r2SCAN run on TiAlN2 [No. 141], interstitial I (I_i) diffusion, I replacing N by kick-out at equilibrium, rate-limiting saddle for three-dimensional diffusion, I first shell 4 N + 2 Al + 2 Ti, Al host atoms displaced off ideal sites finished: shortest I-N distance = 2.09 Å, shortest I-Al distance = 2.28 Å, shortest I-Ti distance = 2.38 Å, distance of I from the nearest ideal Al site (a vacated one) = 1.10 Å, length of I's hop = 1.27 Å